- initially clean Si(100)-p(2×2) (asymmetric dimers) with 5.1 HBr/nm² added, recoil ejection of H from the surface, outward normal impulse on the hydrogen atom, bound to 1 surface silicon atom and recessed 1.07 Å from the highest atom, 1.18 nm² simulation cell at 0 K: r²SCAN length of its H-Si bond to the surface (before the kick) 1.48 Å, Bader charge of the kicked H (before the kick) -0.60 e